Computed values

Task: estimate the r²SCAN result for Hf2ZrPd4As4 (space group No. 6).
Answer: electric field gradient Vzz at Zr -2.90 ×10²¹ V/m², asymmetry parameter of the electric field gradient at Zr 0.07, unsigned quadrupole coupling constant (QCC) of Zr 12.3 MHz and highest pure quadrupole resonance frequency of zirconium 3.70 MHz

Task: estimate the r²SCAN+U shifted to the HSE06 gap result for Cs3MnF6 (space group No. 139).
Answer: long-wavelength limit of the optical refractive index n∞ 1.51, high-frequency dielectric constant ε∞ 2.29, RI at 589 nm 1.52, birefringence Δn at long wavelengths 0.040, optical anisotropy Δn (589 nm) 0.044 and Abbe value 65

Task: estimate the r²SCAN result for Sc3Pd2Ga9 (space group No. 71).
Answer: mean atomic volume 17 Å³ per atom

Task: estimate the r²SCAN + SOC result for C17H14N4OS (space group No. 2).
Answer: spin splitting of the valence band 0.00 meV, spin-splitting parameter α of the valence band 0.00 eV Å, spin splitting of the conduction band 0.00 meV and spin-splitting parameter α of the conduction band 0.00 eV Å

Task: estimate the r²SCAN result for Ag3BiO4 (space group No. 218).
Answer: C11 152 GPa, C12 96.7 GPa and C44 4.9 GPa

Task: estimate the HSE06 result for HoTm5N6 (space group C2/m) (remark: 4f levels left out).
Answer: computed band gap Eg 1.0 eV

Q: What does r²SCAN+rVV10 give for Cs3InI4 (space group No. 65)?
A: The computed smallest direct gap is 3.31 eV and the bandgap calculated with spin–orbit coupling (SOC) is 3.13 eV.

Task: estimate the r²SCAN result for MnPd2O6 (space group No. 58).
Answer: electron effective mass 0.72 m0

Task: estimate the r²SCAN result for BaSrAgGe3 (space group No. 69).
Answer: shear elastic modulus 35.8 GPa, E-modulus 87.4 GPa, Poisson's ratio 0.22, density 5.69 g cm⁻³, bulk modulus of elasticity 50.3 GPa and universal elastic anisotropy (AU) 0.40

Q: What does r²SCAN give for Ca2Ru2Zn15 (space group No. 166)?
A: The computed band gap Eg is 0.0 eV.

Task: estimate the r²SCAN result for FePt6Al (space group No. 123).
Answer: B0 249 GPa

Task: estimate the r²SCAN result for La2AgSi3 (space group No. 69).
Answer: ħω_p 2.32 eV, Fermi velocity vF (rms) 4.29 ×10⁵ m/s, resistivity–mean free path product (ρλ) 41.5 ×10⁻¹⁶ Ω m², plasma frequency along the direction where it is lowest 2.19 eV, max. plasma freq. 2.49 eV and best-axis ρλ 37.2 ×10⁻¹⁶ Ω m²

Task: estimate the r²SCAN+rVV10 result for C7H15N3O6 (space group P1).
Answer: hull distance 120 meV/atom, crystal binding energy relative to isolated atoms 4.47 eV atom⁻¹ and density 1.57 g cm⁻³

Q: What does r²SCAN+U give for Ba2MnSnO6 (space group No. 225)?
A: The unsigned quadrupole coupling constant (QCC) of Mn is 0.086 MHz, the highest pure quadrupole resonance frequency of manganese is 0.026 MHz, the electric field gradient Vzz at Sn is 0.021 ×10²¹ V/m², the asymmetry parameter of the electric field gradient at Sn is 0.00, the electric field gradient Vzz at O is 12.8 ×10²¹ V/m² and the asymmetry parameter of the electric field gradient at O is 0.00.

Q: What does r²SCAN give for SrRhCuSi2 (space group No. 119)?
A: The ρλ along the worst axis is 13.3 ×10⁻¹⁶ Ω m².

Q: What does r²SCAN give for ZnScInS4 (space group No. 74)?
A: The electric field gradient Vzz at Zn is -0.44 ×10²¹ V/m², the asymmetry parameter of the electric field gradient at Zn is 0.82, the unsigned quadrupole coupling constant (QCC) of Zn is 1.29 MHz, the highest pure quadrupole resonance frequency of zinc is 0.352 MHz, the electric field gradient Vzz at Sc is 0.82 ×10²¹ V/m² and the asymmetry parameter of the electric field gradient at Sc is 0.44.